Calculated properties

Within GGA-PBEsol, TiV3Co4Si4 (Pm) (-0.8% uniaxial strain along [100]) is found to have a volume per atom of 12 Å3/atom.